First-principles data

Rb4Pu3HfS8 (R-3m) was studied in r2SCAN+rVV10, where its mean Bader basin volume (Rb) equals 27.3 Å³, its mean Bader basin volume (Pu) equals 21.2 Å³, its mean Bader basin volume (Hf) equals 13.1 Å³ and its mean Bader basin volume (S) equals 31.1 Å³.